ZnCdS2 (P3m1)
functional: PBEsol
remark: without LO-TO splitting
highest optical phonon frequency at Γ: 325 cm^-1

AlGaAsSb (P3m1), P = 1.5 GPa
functional: PBE
remark: without LO-TO splitting
highest optical phonon frequency at Γ: 322 cm^-1